First-principles data

Task: estimate the revPBE result for Ag_Ru in AlRu2Ta (#123) (1 in 16) (remark: doubtful: it includes the strain energy of another functional's geometry).
Answer: energy of substitution 2.41 eV

Q: What does MACE-MPA-0+D3(BJ) (machine-learned potential) give for Al6As3Sb2P (#8)?
A: The Hill shear modulus is 32.87 GPa, the Hill-averaged Young's modulus is 86.67 GPa, the highest Gamma-point phonon wavenumber of the calculated cell is 407.8 cm^-1 and the formation energy referenced to the R3m phases of Al2AsSb and Al2AsP is -1.268 meV per atom.

Task: estimate the RPBE result for CsTlAgTiF6 (F-43m) (remark: doubtful: it includes the strain energy of another functional's geometry).
Answer: enthalpy of formation -2.54 eV per atom

Task: estimate the GFN1-xTB (tight binding) result for Ag5Cl3Br2 (#71).
Answer: transverse sound velocity vt of the polycrystalline aggregate 1.200 km s⁻¹ and Debye temperature from elastic constants 142.7 K